amine-functionalized monoclinic HfO$_2$(001) bearing 3.8 bridging NH$_2$ and 3.8 bridging OH groups per square nanometer, surface O atom (bonded to Hf, and to Mo of the adsorbate; 0.7 Å above the adsorbate-free surface's top heavy atom) beside reacted MoF6 (split into F5Mo (on O) and F (on Hf)), coverage 0.95 per nm² / r²SCAN ΔSCF on r²SCAN+rVV10 geometries (remark: its lab check passed, but had no case like this; the surface is metastable, as it has a lower form; other products may be lower; less sure, as electrons probably drifted into a level that the hole pulls down) / O 1s BE (vs. E$_{vac}$ of the adsorbate-free surface, one-point calibration to experiment): 535.85 eV / O 1s core-level shift with respect to the substrate line: 1.14 eV / core-hole screening contribution to the O 1s BE shift relative to the substrate signal: -0.05 eV
the aqueous cleavage of the Si-C bond of SiF3-CH2F (a cluster model of a low-k film, as made or after a plasma) by F⁻, 3 further explicit waters, etchant at 1 mol/L, associative path / B3LYP-D4/C-PCM (remark: this method missed its lab check) / rise in G at 25 °C evaluated between the same two points as the ωB97M-V barrier: 132.0 kJ/mol